{"formula": "Co2AlSi2", "sg": "P-3m1", "xc": "MS0", "energy of formation [eV per atom]": -0.41}
{"formula": "SbPOCl₈", "sg": "Pnma, No. 62", "case": "P = 1.5 GPa", "xc": "r2SCAN+rVV10", "theoretical smallest direct gap [eV]": 2.340}
{"formula": "Ru₃Co₃Ni", "sg": "I4mm, No. 107", "xc": "DFT-PBEsol", "lattice constant a [Å]": 2.578, "lattice constant c [Å]": 24.58, "density [g/cm³]": 10.95, "mean distance to the nearest neighbour [Å]": 2.488, "shortest distance from Ru to its first shell of neighbours [Å]": 2.522, "longest distance from Ru to its first shell of neighbours [Å]": 2.655}
{"formula": "Cd₃Zn₂Se₄Te", "sg": "Imm2, No. 44", "xc": "DFT-PBEsol", "volume [Å³ per atom]": 26.6}
{"formula": "Pb₃Sc₂O₆", "sg": "I4/mmm, No. 139", "xc": "SG4", "remark": "doubtful", "mean electronic relative permittivity": 7.507, "long-wavelength refractive index (mean over directions)": 2.740}
{"formula": "HfZr₅GaSb₂", "sg": "Amm2, No. 38", "xc": "DFT-r2SCAN", "volume [Å³ per atom]": 21.9}
{"formula": "LiNbO3-type ZnGeO₃", "sg": "R3c, No. 161", "xc": "DFT-HSE06", "theoretical smallest direct gap [eV]": 3.632}
{"formula": "2H-NbS2", "sg": "P63/mmc", "case": "+1.5% uniaxial strain along [1-100]", "xc": "r2SCAN+D3(BJ)", "density of states within about 0.2 eV of the Fermi level [states/eV per atom]": 0.900, "energy relative to the unstrained cell [meV/atom]": 2.048, "uniaxial stress, positive in tension [GPa]": 2.414}
{"formula": "C₄H₅F₂NO₂", "sg": "P2₁/c, No. 14", "case": "P = 1.5 GPa", "xc": "HSE06+D3(BJ)", "theoretical smallest direct gap [eV]": 7.226}
{"formula": "Pd₂AuAgSn₄", "sg": "P3̄m1, No. 164", "case": "+1.5% [0001] uniaxial strain", "xc": "DFT-r2SCAN", "density of states within about 0.2 eV of the Fermi level [states/eV per atom]": 0.341, "uniaxial stress, positive in tension [GPa]": 1.308}
{"formula": "Ta₂Ag", "sg": "Fmmm, No. 69", "xc": "SG4", "density of states within about 0.2 eV of the Fermi level [states/eV per atom]": 0.676, "mean Fermi velocity [10⁵ m/s]": 4.518}
{"formula": "C₁₄N₂H₆SeO", "sg": "P1, No. 1", "xc": "mTASK", "remark": "doubtful", "hole mass (harmonic mean over directions) [m_e]": 0.468}
{"formula": "Cs₂MoF₆", "sg": "P3̄m1, No. 164", "xc": "vdW-DF2", "onset of strong absorption (10 per μm) [eV]": 4.841, "reflectance at 589 nm [%]": 6.497, "refractive index at 589 nm": 1.684, "extinction coefficient at 589 nm": 0.000, "refractive index at 193 nm": 1.682, "extinction coefficient at 193 nm": 0.683}
{"formula": "Hf₄AuCu₂Ga", "sg": "R3̄m, No. 166", "xc": "r2SCAN+SOC", "energy of formation [eV per atom]": -0.28}
{"formula": "Mn₂CuIn₃", "sg": "P4/mmm, No. 123", "xc": "MACE-MPA-0 (machine-learned potential)", "elastic constant C44 [GPa]": 29.28, "Poisson's ratio (Hill average)": 0.349, "longitudinal speed of sound in a polycrystal [km/s]": 3.457, "transverse speed of sound in a polycrystal [km/s]": 1.664, "elastic Debye temperature [K]": 213.1}
{"formula": "ZnTe", "sg": "P6₄22, No. 181", "case": "-3% biaxial strain parallel to (101̄0), zero out-of-plane strain", "xc": "SG4", "remark": "doubtful", "mean electron mass [electron masses]": 0.07, "observed": "unstrained ZnTe (F-43m): electron mass 0.12 m_e (average weighted mass)"}